{"compound": "cubic Cs2HgPbCl6", "space_group": "Fm-3m", "method": "PBEsol+D3(BJ)", "remark": "doubtful: it includes the strain energy of another functional's geometry", "formation energy [eV/atom]": -1.7}
{"compound": "rhombohedral discandium trisulfide", "space_group": "R-3c", "method": "r2SCAN", "elastic constant C33 [GPa]": 136.3, "elastic constant C44 [GPa]": 46.56, "Poisson's ratio (Hill average)": 0.307, "longitudinal speed of sound in a polycrystal [km/s]": 6.921, "transverse speed of sound in a polycrystal [km/s]": 3.651, "elastic Debye temperature [K]": 438.7}
{"compound": "monoclinic WAu5", "space_group": "P2/m", "method": "HSE06", "remark": "doubtful: the cells may be in different spin or electronic states, so their differences needn't come from the stated change", "density of states within about 0.4 eV of the Fermi level [states/eV per atom]": 0.519}
{"compound": "monoclinic Th3Te3H3IBr2", "space_group": "Cm", "method": "r2SCAN+D3(BJ)", "calculated smallest direct gap [eV]": 2.352}
{"compound": "monoclinic BeMg3SeTe3", "space_group": "Cm", "method": "PBEsol", "formation energy [eV/atom]": -0.7}
{"compound": "Ba3SrZn2Bi2Sb2", "space_group": "Pm", "method": "PET-OMat-S (machine-learned potential)", "shear modulus (Hill average) [GPa]": 14.14, "Young's modulus (Hill average) [GPa]": 36.49, "Poisson's ratio (Hill average)": 0.290, "longitudinal speed of sound in a polycrystal [km/s]": 2.876, "transverse speed of sound in a polycrystal [km/s]": 1.565, "elastic Debye temperature [K]": 155.8}
{"compound": "tetragonal NaCuGaBO4", "space_group": "I-4", "method": "PBEsol", "lowest optical phonon at the zone centre (negative if imaginary) [cm⁻¹]": 60.27}
{"compound": "orthorhombic HfAl5", "space_group": "Cmmm", "system": "+2% uniaxial strain along [001], other dimensions held", "method": "WC+SOC", "density of states within about 0.2 eV of the Fermi level [states/eV per atom]": 0.541}
{"compound": "tetragonal K2TeBr4I2", "space_group": "I4/m", "system": "-1.5% biaxial strain in the (001) plane", "method": "PET-MAD-S 1.6 (machine-learned potential)", "volume [Å³/atom]": 36}
{"compound": "orthorhombic Ag2HgPbS2Se2", "space_group": "Fmm2", "method": "r2SCAN", "remark": "without LO-TO splitting", "highest zone-center phonon frequency [cm-1]": 261}
{"compound": "MgZr2O5", "space_group": "Cmcm", "method": "PBEsol", "static dielectric constant": 14}
{"compound": "Ag2ZnGeTe4", "space_group": "I-4", "method": "HSE06", "calculated smallest direct gap [eV]": 0.920}